First-principles data

Zr₂Ti₂Si₃GeTe₄ (#5) by rev-vdW-DF2 → average DOS within approximately ±0.4 eV of the Fermi level 0.268 states/eV per atom